triclinic BeC2Na2O6 in P-1 | r²SCAN+rVV10 | incompressibility 29 GPa
AgCd2GaS4 in Pmn21 | a fit to the RPA's screening (on r²SCAN's bands) | screening parameter 1.24 Å⁻¹
trigonal BF3 in P3_121 | r²SCAN+D4 | computed E_g^dir 9.59 eV
monoclinic AlHSe in P2_1/m | r²SCAN+rVV10 | computed band-gap energy 2.79 eV
monoclinic FeH(OH)F2·H2O in C2/m | r²SCAN+rVV10 | maximum atomic magnetic moment μ_max 3.96 μB | volume magnetization μ_0M 0.00 T | magnetic energy difference ΔE = E_other − E_FM (lowest-energy other order) -100 meV per magnetic atom
tetragonal CrO6SbTc in P-42_1m | a study of an altermagnet's splitting in HSE06 (with r²SCAN+U's k-mesh correction) (remark: from a coarse k-mesh) | HSE06-calculated average altermagnetic (AM) splitting of opposite-spin bands 0.022 eV
hexagonal B4TaW in P-6m2 | r²SCAN | enthalpy of formation -0.33 eV/atom
scheelite-type NaO4Tc in I4_1/a | GGA-PBE | crystal density 3.44 g/cm^3 | E_compound − E_competing phases -182 meV/atom | E_coh 5.09 eV/atom
B-O5Ta2 | r²SCAN | computed band-gap energy 3.64 eV [measured: O5Ta2 (phase not stated): band gap 3.9 eV]
tetragonal Cl4K2OTc in P4/mmm | r²SCAN+rVV10 | mean atomic volume 24.0 Å³/atom
orthorhombic Ag3Sb in Pmmn | r²SCAN | total magnetic moment per atom 0.00 Bohr magnetons per atom
trigonal AsNOTh2 in P3m1 | r²SCAN | mean atomic volume 19.9 Å³/atom
cubic InNd2Pt in Fm-3m | r²SCAN (remark: 4f levels left out) | computed band-gap energy 0.00 eV
cubic Cl6CoK2 in Fm-3m | GGA-PBE | maximum atomic magnetic moment μ_max 0.81 μB | volume magnetization μ_0M 0.05 T | absolute spin polarisation at the Fermi level 97 % | magnetic energy difference ΔE = E_other − E_FM (lowest-energy other order) 36 meV per magnetic atom
orthorhombic CdO3V in Pnma | GGA-PBE | crystal density 5.02 g/cm^3 | E_compound − E_competing phases 51 meV/atom | E_coh 4.97 eV/atom
monoclinic CO6SiSr2 in P2_1 | HSE | computed E_g^dir 6.33 eV